Calculated properties

[DFT-r2SCAN] Y₃Mg₂RhIr₂Zn [#38]: resistivity times mean free path along worst axis = 23.5 ×10⁻¹⁶ Ω m²
[DFT-r2SCAN] Ru5Ga4Ge [P4/mmm]: permittivity at 633 nm (ε1) = 2.1, permittivity at 633 nm (ε2) = 6.0